Calculated properties

## Mn₂Co₄AlSi (space group R3̄m)
hybrid DFT (HSE06) results
remark: doubtful
atomic volume: 12.2 Å³ per atom